Calculated properties

When a neutral Ge vacancy in GeSi2 (C2/m) (36-atom cell, Si-rich) is calculated with optB86b-vdW (remark: doubtful: it includes the strain energy of another functional's geometry), the formation enthalpy is 3.2 eV.

We ran SCAN on a neutral vacant Zn site in spinel ZnGa₂O₄ (Fd-3m) (relative to the pure elements, supercell of 28 atoms) (remark: doubtful: it includes the strain energy of another functional's geometry) and found that its formation enthalpy is 6.8 eV.

We ran PBEsol on a neutral vacant Nb site in LuNbO₄ (P2/c) (relative to the pure elements, supercell of 24 atoms) and found that its formation enthalpy is 17.0 eV.

We ran rVV10 on a neutral vacant Ge site in LT-TiPtGe (relative to the pure elements, supercell of 24 atoms) and found that its formation enthalpy is 3.3 eV.

We ran PBEsol on a neutral vacant Ga site in CuGaI₄ (I-4) (relative to the pure elements, supercell of 30 atoms) and found that its formation enthalpy is 3.2 eV.

We ran r2SCAN on a neutral Ta interstitial in Ta2W2CN (P2/m) (24-atom cell, from the pure elements) (remark: doubtful: it includes the strain energy of another functional's geometry) and found that its formation enthalpy is 10.0 eV.

When a neutral H interstitial defect in In₅Ga₃N₈ (P-4) (relative to the pure elements, supercell of 32 atoms) is calculated with PBE+D3 (remark: doubtful: it includes the strain energy of another functional's geometry), the formation enthalpy is 0.9 eV.

We ran LDA on a neutral vacant Hf site in HfZrO₄ (P-4m2) (relative to the pure elements, supercell of 24 atoms) (remark: doubtful: it includes the strain energy of another functional's geometry) and found that its formation enthalpy is 17.7 eV.

We ran PBE+D3(BJ) on a neutral vacant Ta site (next to 3 S and 4 Se) in PdTa₂S₃Se₃ (Cm) (relative to the pure elements, supercell of 27 atoms) and found that its formation enthalpy is 5.8 eV.

We ran rev-vdW-DF2 on a neutral vacant Se site (next to 3 Hf) in Hf₃SnSe₈ (P-3m1) (relative to the pure elements, supercell of 36 atoms) (remark: doubtful: it includes the strain energy of another functional's geometry) and found that its formation enthalpy is 2.0 eV.

When a neutral Cu interstitial defect in CdO (Fm-3m) (32-site supercell, μ_Cd at the Cd-rich limit) is calculated with PET-OMat-S (machine-learned potential), the formation enthalpy is 2.7 eV.

When a neutral Mo vacancy in WMoP3As (Cm) (36-atom cell, from the pure elements) is calculated with r2SCAN (remark: doubtful: it includes the strain energy of another functional's geometry), the formation enthalpy is 3.2 eV.